Simulation summary

Nb2Os3Co intermetallic (R-3m) | AM05 | electronic DOS in a window of about ±0.2 eV centered on the Fermi energy 1.015 states/eV per atom
MnPt3 (P4/mmm), +2.4% biaxial strain in the (001) plane, other dimensions held | v2-sregTM | magnetic moment 0.0 μB per atom; vs experiment: unstrained MnPt3 (Cu3Au type, Pm-3m): saturation moment per atom = 1.03 μB (77 K)
chromium iron zinc nitride (CrFe2ZnN) (P4/mmm) | LDA | magnetic moment 0.5 μB per atom
ordered SrMgSi0.5Sn0.5 (P21/m), fixed Sr2Mg2SiGe cell | HSE06 | calculated electronic band gap 0.0 eV